Crystal	Space group	Case	Functional	Remark	Specific surface energy [J/m²]
PdAu	P4/nmm	(100) surface, 8.6 Å film	revPBE	doubtful: it includes the strain energy of another functional's geometry	1.08